Simulation summary

PBEsol run on CoGeNiSi (P4mm, #99), -3% (100) biaxial strain finished: volume = 12 A^3/atom
PBEsol run on ordered PtGe₀.₁₂₅Si₀.₈₇₅ (Pm, #6) finished: density of states N(E) averaged over approximately EF ± 0.4 eV = 0.254 states/eV per atom
MACE-MPA-0 (machine-learned potential) run on Li₂NbSe₂ (lithium niobium selenide) (P4̄m2, #115), +0.8% (001) biaxial strain (remark: doubtful: it relaxed to a cell whose proportions differ from the given one's by over 8%) finished: strain energy per atom = 0.349 meV/atom, mean biaxial stress (tension positive) = 0.335 GPa
r2SCAN run on cesium oxide (Pnma, #62) finished: formation energy = -1.1 eV/atom [experiment: Cs2O (anti-CdCl2 type, R-3m): formation enthalpy = -346 kJ/mol]
GFN1-xTB (tight binding) run on HfZrTi₂Se₈ (hafnium zirconium titanium selenide) (C222, #21), -0.75% (010) biaxial strain finished: strain energy per atom = 1.368 meV/atom, mean biaxial stress (tension positive) = -1.213 GPa
PBEsol run on Ba₂ZrSnO₆ (barium zirconium tin oxide) (P4/mmm, #123) finished: volume = 14 A^3/atom
PBE run on wurtzite cadmium telluride, -3% (0001) biaxial strain finished: a-axis lattice constant = 4.535 Å, cell length c = 7.838 Å, calculated density = 5.709 g cm⁻³, mean nearest-neighbour distance = 2.827 Å, minimum distance from Te to its nearest neighbors = 2.827 Å, d_max from Te to its first coordination shell = 2.854 Å [experiment: unstrained CdTe (wurtzite, P63mc): a = 4.57, c = 7.47 Å (298 K), density = 5.9 g/cm³ (300 K)]
GW (G0W0@PBEsol) run on wurtzite zinc selenide, +1.5% (0001) biaxial strain finished: calculated smallest direct gap = 2.276 eV [experiment: unstrained ZnSe (wurtzite, P63mc): band gap = 2.8 eV]
B3LYP run on Al₄N₃P (P4̄3m, #215) (remark: doubtful: the step to a band edge, which was taken from another method's bands, may not hold here) finished: calculated smallest direct gap = 1.312 eV
PBEsol run on CuAu-ordered GaAs₀.₅Sb₀.₅ (P4̄m2, #115) (remark: doubtful: the k-mesh, or the interpolation on it, may be too coarse) finished: Voigt–Reuss–Hill shear modulus = 32.09 GPa, VRH-averaged elastic modulus E = 81.31 GPa, second-order elastic constant C11 = 100.8 GPa, second-order elastic constant C12 = 31.16 GPa, Poisson's ratio (Voigt–Reuss–Hill average) = 0.267, estimated Vickers hardness (empirical correlation) = 4.845 GPa
PBE0@PBE run on ordered In₀.₂₅Al₀.₇₅As (Amm2, #38), -0.5% (010) biaxial strain finished: calculated bandgap energy = 2.5 eV
EAM (force field) run on Cu₂CoAl intermetallic (P3̄m1, #164), uniaxial [0001] strain of +1.5%, laterally clamped finished: strain energy per atom = 1.362 meV/atom, uniaxial stress (tension positive) = 2.256 GPa
PBE run on boron antimonide, 2D sheet, in-plane strain: +1.2%, biaxial finished: strain energy per atom = 6.486 meV/atom, average in-plane stress σ2D (+ tensile, − compressive) = 1.426 N/m
r2SCAN run on InGaAlSb3 (Cm) finished: calculated density = 5.136 g cm⁻³, mean nearest-neighbour distance = 2.689 Å, a-axis lattice constant = 14.74 Å, b = 4.446 Å, cell length c = 6.292 Å, lattice angle β of the conventional cell = 115.2 deg
LDA run on TiCoAgAl intermetallic (P4mm, #99) (remark: doubtful: it includes the strain energy of another functional's geometry) finished: formation energy = -0.3 eV/atom
optB88-vdW run on titanium monosilicide (Cmmm, #65) finished: volume = 15 A^3/atom